First-principles data

Crystal & Symmetry & System & Theory & Remark & Result & observed \\
\hline
CsHg & P-1 & - & r²SCAN+rVV10+SOC & - & energy of formation -0.3 eV/atom & - \\
TeAsI & P3m1 & - & HSE06+D3 & - & lattice constant a 4.023 Å; lattice constant c 6.796 Å; density 5.744 g/cm³; mean distance to the nearest neighbour 2.857 Å & - \\
Mn2Hf3Si4 & C2/m & - & r2SCAN & - & theoretical band gap 0.0 eV & - \\
Pd4Ni & R-3m & spins ferromagnetic & BEEF-vdW & - & net moment 0.4 μB/atom & - \\
Pd6Si & P4/mmm & - & PBEsol & - & lowest optical phonon at the zone centre (negative if imaginary) 87.26 cm⁻¹ & - \\
Li2MgSnS4 & I-4 & - & HSE12s & - & theoretical band gap 3.8 eV & - \\
CaPdGa2Ge & I4mm & - & SevenNet-0 (machine-learned potential) & without LO-TO splitting & top optical phonon 189 cm-1 & - \\
ordered In0.8Ga0.2P0.2As0.8 & Imm2 & - & r2SCAN & - & bulk modulus 61 GPa & - \\
Ta8Nb2MnMo & I4/mmm & - & SG4 & - & density of states within about 0.4 eV of the Fermi level 1.066 states/eV per atom & - \\
AuAg2Te2 & C2/m & (010) biaxial strain, ε = -2.4% & mBEEF & - & reflectance at 589 nm 57.94 %; refractive index at 589 nm 2.912; extinction coefficient at 589 nm 3.520; refractive index at 193 nm 1.225; extinction coefficient at 193 nm 1.826 & - \\
Ru7Co & Fm-3m & - & HSE06 & - & energy of formation 0.3 eV/atom & - \\
rhombohedral S & R-3 & -1.5% biaxial strain in the (11-20) plane & GW (G₀W₀@PBEsol) & - & theoretical band gap 3.7 eV & unstrained S (native sulfur, Fddd): band gap 2.6 eV (approximate) \\
Cr2NiAu & P4/mmm & ε = +2.4% along [110], all other strain components zero & PBEsol+DMFT & - & largest lasting moment of a d shell in the paramagnet 3.662 μB; largest instantaneous moment of a d shell 3.875 μB & - \\
BaAu2 & P6/mmm & using the BaGe2 cell parameters & PBEsol & - & theoretical band gap 0.0 eV & - \\
TbRu4Au & F-43m & on the lattice of TbMn4Au & PBEsol+SOC & - & net moment 0.9 μB/atom & - \\
Sn3Hg3Se2Te4 & C2/m & C2/m-ordered, unlike-pair fraction 33% & PBEsol & - & density of states within about 0.4 eV of the Fermi level 0.399 states/eV per atom; energy relative to the Cm order 1.796 meV/atom & - \\
FeCoAl & P3m1 & - & PET-OMat-S (machine-learned potential) & - & energy of formation -0.4 eV/atom & - \\
ordered CuBS0.5Se1.5 & Pc & - & r2SCAN & - & mean electron mass 0.43 m_e & - \\
Ba2IrO6 & Fm-3m & - & SCAN & - & theoretical band gap 0.0 eV & - \\
W2MoPt & R-3m & - & PBEsol & - & density of states within about 0.2 eV of the Fermi level 0.864 states/eV per atom; mean Fermi velocity 4.182 10⁵ m/s & - \\
ScZn2Ga & Cmcm & - & PBEsol & - & energy of formation -0.4 eV/atom & - \\
Lu3Fe4Ge4 & Immm & - & PBE & - & lattice constant a 4.084 Å; lattice constant b 6.771 Å; lattice constant c 13.21 Å & - \\
Tl2LiAlH6 & Fm-3m & - & TASK & - & hole mass (harmonic mean over directions) 0.463 m_e; median energy of the optical transitions 6.440 eV & - \\
Ir2InB & Cmcm & -0.5% uniaxial strain along [010] & PBEsol & - & energy relative to the unstrained cell 0.283 meV/atom; uniaxial stress, positive in tension -1.300 GPa & - \\
CsMg3ZnPAs2 & Pmm2 & (010) plane strained biaxially by -1.5%, remaining dimensions unchanged & GAM & - & median energy of the optical transitions 3.888 eV; energy relative to the unstrained cell 3.091 meV/atom; mean in-plane stress, positive in tension -1.180 GPa & - \\
Ta5Ga3 & I4/mcm & +1.6% biaxial strain in the (110) plane & GAM & - & density of states within about 0.4 eV of the Fermi level 0.614 states/eV per atom & - \\
wolframite InTaO4 & P2/c & -2% biaxial strain in the (010) plane & r2SCAN & - & mean electron mass 1.05 m_e & - \\
ScCrO4 & I41/amd & Fddd symmetry before relaxation & MS-B86bl & doubtful: it includes the strain energy of another functional's geometry & energy of formation -2.3 eV/atom & - \\
Ba2EuSb2 & P-3m1 & - & PET-OMat-S (machine-learned potential) & - & bulk modulus 26 GPa & - \\
Rb2AgHoF6 & I4/m & - & r²SCAN+SOC & - & net moment 0.4 μB/atom & - \\
Sc4TiCd5 & P4/mmm & (110) biaxial strain, ε = +1% & PBEsol+DMFT & - & largest lasting moment of a d shell in the paramagnet 0.802 μB; largest instantaneous moment of a d shell 1.914 μB; mass enhancement of the quasiparticles 1.217 & - \\
Cr6GaP & Pm-3 & - & HSE06 & - & Poisson's ratio (Hill average) 0.261; longitudinal speed of sound in a polycrystal 7.940 km/s; transverse speed of sound in a polycrystal 4.515 km/s; elastic Debye temperature 670.1 K & - \\